GaZnPdCa [R3m]; TASK; density of states within about 0.2 eV of the Fermi level 0.420 states/eV per atom; mean Fermi velocity 6.982 10⁵ m/s
ZnAgAu5 [P4/mmm]; DFT-HSE06; density of states within about 0.2 eV of the Fermi level 0.213 states/eV per atom
RhRuHfMg [F-43m]; AM05; density of states within about 0.2 eV of the Fermi level 0.564 states/eV per atom; mean Fermi velocity 5.427 10⁵ m/s
TiZrSe2Te2 [P3m1]; DFT (LDA); density of states within about 0.2 eV of the Fermi level 0.382 states/eV per atom
H2Cl3 [Fdd2]; HSE06+D3(BJ) (remark: doubtful: it relaxed to a cell whose proportions differ from the given one's by over 8%); density of states within about 0.2 eV of the Fermi level 0.330 states/eV per atom
Sn2InCuBa [Imm2]; optB88-vdW; density of states within about 0.2 eV of the Fermi level 0.318 states/eV per atom
RhSc4Mg3 [P4/mmm]; SOGGA11; density of states within about 0.2 eV of the Fermi level 0.985 states/eV per atom; largest spin moment on one atom 0.012 μB
RhSi2 [Fm-3m]; DFT-HSE06; density of states within about 0.2 eV of the Fermi level 0.291 states/eV per atom; mean Fermi velocity 9.919 10⁵ m/s
Ti4ZnInO2 [P-6m2], -2.4% biaxial strain in the (10-10) plane; DFT-r2SCAN; density of states within about 0.2 eV of the Fermi level 0.631 states/eV per atom; energy relative to the unstrained cell 13.15 meV/atom; mean in-plane stress, positive in tension -6.701 GPa
Zn4MoZr [F-43m], (111) plane strained biaxially by +1%; DFT-r2SCAN; density of states within about 0.2 eV of the Fermi level 0.422 states/eV per atom; energy relative to the unstrained cell 2.693 meV/atom; mean in-plane stress, positive in tension 2.791 GPa
Pd2Pt [P-3m1], ε_biax = +3% in the (0001) plane, all other strains zero; HSE12s; density of states within about 0.2 eV of the Fermi level 1.259 states/eV per atom; mean Fermi velocity 3.748 10⁵ m/s; energy relative to the unstrained cell 33.94 meV/atom; mean in-plane stress, positive in tension 11.19 GPa
Co5MnP [P4/mmm]; AM05; density of states within about 0.2 eV of the Fermi level 1.116 states/eV per atom; spin polarisation near the Fermi level 25.44 %; largest spin moment on one atom 1.326 μB
Zn4FeMn [P4/mmm], uniaxially strained by +1.6% along [100], zero transverse strain; DFT-PBEsol; density of states within about 0.2 eV of the Fermi level 0.497 states/eV per atom; spin polarisation near the Fermi level -21.13 %; largest spin moment on one atom 2.703 μB; energy relative to the unstrained cell 2.258 meV/atom; uniaxial stress, positive in tension 3.241 GPa
CuTa [P-6m2]; DFT-r2SCAN; density of states within about 0.2 eV of the Fermi level 0.582 states/eV per atom; mean Fermi velocity 5.076 10⁵ m/s; Drude plasma energy (mean over directions) 5.461 eV; Drude plasma energy (in the basal plane) 5.569 eV; Drude plasma energy (along c) 5.240 eV; resistivity times mean free path, ρλ (mean over directions) 9.819 10⁻¹⁶ Ω m²
Sn4S5 [I4/m], +1.2% biaxial strain in the (110) plane; DFT-r2SCAN; density of states within about 0.2 eV of the Fermi level 0.404 states/eV per atom; energy relative to the unstrained cell 1.915 meV/atom; mean in-plane stress, positive in tension 1.035 GPa
SbTe5 [P2/m], ε_biax = +3% in the (001) plane, all other strains zero; revTPSS; density of states within about 0.2 eV of the Fermi level 0.507 states/eV per atom